Calculations on ordered Cd0.75Hg0.25Te (space group Pm) with PBE+D3(BJ) yield a formation enthalpy of -0.27 eV atom⁻¹.